Calculated properties

formula & system & theory & remark & result \\
\hline
amorphous Ga2O3 & O atom (bonded to 3 Ga; 3.76 Å from the defect) (the higher in coupling of 2 such) at interstitial H (charge +1; as a hydroxyl; nearest metals Ga at 2.4 Å, Ga at 2.4 Å, Ga at 2.6 Å, Ga at 2.7 Å and Ga at 3.4 Å) & LAK on r2SCAN geometries & such values missed their lab check; a learned potential made the glass & ¹⁷O NMR quadrupolar coupling parameter C_Q 5.87 MHz \\
a-Ga-Zn-O (cation ratio Ga:Zn = 5:1) & O atom (bonded to 3 Ga; 3.53 Å from the defect) (the higher in coupling of 2 such) at interstitial H (charge -1; as a hydroxyl; nearest metals Ga at 2.4 Å, Ga at 2.6 Å, Ga at 2.7 Å, Zn at 3.0 Å and Ga at 3.2 Å) & HSE06 on r2SCAN geometries & such values missed their lab check; a learned potential made the glass; metals trap two of the electrons & ¹⁷O NMR quadrupolar coupling parameter C_Q 6.76 MHz \\
the gas-phase ligand exchange MoHCl3 + SiH4 → MoH2Cl2 + SiH3Cl & - & ωB97M-V//ωB97X-D3(BJ) & not checked against measurements & transition-state enthalpy relative to the separated reactants at 298 K for the triplet pathway 88.9 kJ/mol \\
interstitial O near SiO2 on the (0001)/(000-1) faces of 4H-SiC, model 3 & 5.6 Å from interface 1 into the 4H-SiC, Si-face (0001) 4H-SiC in contact with SiO2, 1×C + 2×Si bonds for Q = +2, 4×Si bonds for Q = -2 & hybrid DFT (HSE06) & one site in one model; shallow levels aren't counted; its depth differs with its charge & trap charge state in equilibrium with E_F at E_v of 4H-SiC 1 e; thermodynamically stable charge state with the Fermi level at the 4H-SiC CBM -2 e \\